First-principles data

Q: What does RPBE give for Sn diffusion along the coincidence interface of Mo(001) with TiN(001) (8:9 heterointerface supercell, azimuthal angle 45°, misfit strain of -0.7% and -0.7% accommodated in TiN) (remark: the same calculation in r2SCAN missed its lab check; an idealized interface)?
A: The ΔE_sub of Sn relative to the most stable Sn state there is 0.00 eV, the ΔE(Sn_Mo–V_Mo) vs. the lowest-energy Sn configuration there is 0.29 eV and the relative stability of the Sn interstitial/interstitialcy (energy above the lowest-energy Sn state there) is 1.92 eV.

Task: estimate the DFT (r2SCAN) result for Sn diffusion within the Σ5 symmetric tilt grain boundary with (310) boundary plane and [001] tilt axis in fcc Rh (remark: this method missed its lab check).
Answer: ΔE_sub of Sn relative to the most stable Sn state there 0.00 eV, ΔE(Sn_Rh–V_Rh) vs. the lowest-energy Sn configuration there 0.83 eV and relative stability of the Sn interstitial/interstitialcy (energy above the lowest-energy Sn state there) 0.94 eV